First-principles data

1. IrSi in Pm-3m, cubic: PW91 mean density of states in a window of roughly ±0.2 eV centred on E_F 1.155 states/eV per atom
2. TiWO4 in I-4m2, tetragonal, +2% equibiaxial strain in (001), other strain components zero: SCAN mean density of states in a window of roughly ±0.2 eV centred on E_F 0.408 states/eV per atom
3. YNbO4 in P21, -2.4% biaxial strain in the (100) plane: PBEsol first-shell Nb bond distance (max.) 2.133 Å, strain along the (100) plane normal 1.837 %
4. SnSiO4 in P21212: rigid-ion Morse (force field) lowest q = 0 optical phonon frequency ν_opt (minus sign if imaginary) -152.1 cm⁻¹
5. Fe2TaSc in Fm-3m, cubic, in the unit cell of TiTaFe2: PBEsol magnetic moment per atom 0.00 μB/atom
6. fluorite-type Al2Au, pressurized to 1.5 GPa: rSCAN mean density of states in a window of roughly ±0.2 eV centred on E_F 0.287 states/eV per atom, mean Fermi speed 11.39 10⁵ m/s
7. TiHf3C4 in Pmmm, orthorhombic, +2% (001) biaxial strain: PBEsol mean density of states in a window of roughly ±0.2 eV centred on E_F 0.150 states/eV per atom, E_strain 15.85 meV per atom, mean in-plane stress (negative in compression) 10.55 GPa
8. AlInCdO4 in Imma, orthorhombic: SCAN calculated lowest direct bandgap 1.828 eV
9. AlBiO3 in R3m, rhombohedral, under uniaxial strain of +1.5% in the [11-20] direction, other dimensions fixed: GLLB-SC calculated lowest direct bandgap 5.056 eV
10. Mg in Fm-3m: PBE ρ 1.745 g/cm³, mean nearest-neighbour (NN) spacing 3.198 Å, lattice parameter a 4.523 Å, ⟨d⟩ from the Mg site to its 12 NNs 3.198 Å [experiment: Mg (hex, P63/mmc): density 1.74 g/cm³]
11. PbLi2NP in P4/mmm, tetragonal: PBE bulk modulus B_0 64 GPa
12. Pd2BaSb2 in P4/mmm, tetragonal, -2% (001) biaxial strain: CHGNet 0.3.0 (machine-learned potential) (remark: without LO-TO splitting) maximum zone-center phonon frequency (no LO-TO splitting) 158 cm⁻¹
13. InAlAsSb in P3m1: HSE06 calculated bandgap energy 0.67 eV
14. 6H-SiC in P63mc, hexagonal, initial structure: P63mc, variant 2: HSE06@PBE calculated bandgap energy 2.97 eV [experiment: band gap 3.03 eV (6H, 0 K, indirect)]
15. SnAl2CdO6 in P-3m1, trigonal, +1.5% (0001) biaxial strain: r2SCAN+D3(BJ) cell volume per atom 11.4 Å³/atom
16. ScGe2InTe5 in P3m1, trigonal, -0.5% (0001) biaxial strain: rVV10 cell volume per atom 30.1 Å³/atom
17. PtNi3Ti2Si2 in Pm, -1.2% uniaxial strain along [001]: PBEsol cell volume per atom 12.7 Å³/atom
18. In2PAs in P-4m2, tetragonal: PBEsol (remark: without LO-TO splitting) maximum zone-center phonon frequency (no LO-TO splitting) 298 cm⁻¹
19. BiSnSbTe4, isolated sheet, +1% in-plane uniaxial strain perpendicular to the shortest lattice vector: LDA EA 4.74 eV
20. Bi4Mg4SrBa in P-3m1, trigonal, +2.4% strain applied along the [1-100] axis: PBEsol (remark: doubtful: the gap is so narrow that the bands may be inverted) hole effective mass (harmonic mean over directions) 0.067 m₀
21. Al8P3As5 in Pm, monoclinic, -1.2% strain applied along the [001] axis: PBEsol first-shell Al bond distance (max.) 2.455 Å, mean ε_trans 0.276 %
22. GaAlIn2As4 in Pm, monoclinic: PBE cell volume per atom 26.5 Å³/atom
23. Ta5Ge3 in I4/mcm, -0.5% uniaxial strain along [110]: PET-OMat-S (machine-learned potential) E_strain 0.387 meV per atom, uniaxial stress σ (positive in tension) -1.475 GPa
24. Sb2AlP2As in P3m1, trigonal: PBE mean density of states in a window of roughly ±0.2 eV centred on E_F 0.081 states/eV per atom
25. NbTaV2O8 in Immm, orthorhombic, +0.8% strain applied along the [001] axis: PBE first-shell V bond distance (max.) 2.055 Å, mean ε_trans -0.129 %
26. Mo2NbRuO10 in P4mm, tetragonal: PET-OMat-S (machine-learned potential) bulk modulus B_0 110 GPa
27. Cd2BaP2 in P-3m1, trigonal, +0.5% (11-20) biaxial strain: PBE (remark: doubtful) mean clamped-ion dielectric constant 12.44, static refractive index n(0) averaged over directions 3.527
28. HfCs2Cl3I3 in R3m, rhombohedral: SevenNet-l3i5+D3(BJ) (machine-learned potential) C44 4.39 GPa
29. ZnCoTe2 in P-4m2, tetragonal, +1.5% (001) biaxial strain: CHGNet 0.3.0+D3(BJ) (machine-learned potential) cell volume per atom 24.6 Å³/atom
30. R8 Si in R-3, rhombohedral, +1% strain applied along the [0001] axis: r2SCAN E_strain 0.759 meV per atom, uniaxial stress σ (positive in tension) 1.343 GPa
31. ScSbSeTe2, isolated sheet: WC (remark: doubtful) EA 4.90 eV
32. Hf2SrBaO6 in P4/mmm, tetragonal, +2.4% strain applied along the [110] axis: PET-OMat-S (machine-learned potential) E_strain 5.827 meV per atom, uniaxial stress σ (positive in tension) 5.823 GPa